Computed values

1. LaSnSb2 (lanthanum tin antimonide) (#123): r²SCAN+rVV10 absorption cross section per unit volume of a small sphere in water from 400 to 700 nm 15 μm²/μm³, absorption cross section per unit volume of a small sphere in water from 700 to 1350 nm 3.3 μm²/μm³
2. Mg4FeO5 (P-1): HSE06 hybrid DFT computed smallest direct band-gap energy Eg,dir 3.81 eV
3. TiTaPt2 (P4/mmm): r2SCAN meta-GGA spectral width of the hyperbolic regime 0.00 eV, mean interband ε″ (800–2500 nm) 25
4. Sc-Zr-Ti compound ScZrTi (#164): r2SCAN meta-GGA ε1 at 633 nm -3.3, ε2 at 633 nm 26
5. Sr5Cu2Zn5 (C2/m): r2SCAN meta-GGA average Sr Bader charge 1.28 e, average Cu Bader charge -0.87 e, average Zn Bader charge -0.93 e
6. C4H12N12Na2O6 (C2/m): HSE06 hybrid DFT computed smallest direct band-gap energy Eg,dir 3.34 eV, computed Eg (with SOC) 3.34 eV
7. AgAl2Te3Br (#8): r²SCAN+rVV10 Ag 4d orbital occupancy per atom 9.9, centre of gravity of the occupied Ag 4d states with respect to the top of the valence band -3.81 eV, Al 3p orbital occupancy per atom 1.8, Te 5s orbital occupancy per atom 1.7, centre of gravity of the occupied Te 5s states with respect to the top of the valence band -11.47 eV, Te 5p orbital occupancy per atom 4.5
8. LaIr2P (lanthanum iridium phosphide) (#63): r2SCAN meta-GGA La 5d orbital occupancy per atom 2.2, band center ε_5d − EF of occupied La states -3.41 eV, La 4f orbital occupancy per atom 0.2, band center ε_4f − EF of occupied La states -2.35 eV, Ir 5d orbital occupancy per atom 7.9, band center ε_5d − EF of occupied Ir states -3.45 eV